Computed values

Crystal  Space group  Method  Mean distance from V to its 7 nearest neighbours [Å]  Mean distance from Fe to its 7 nearest neighbours [Å]
VFeMo6B8  Cm  DFT (PBEsol)  2.285  2.258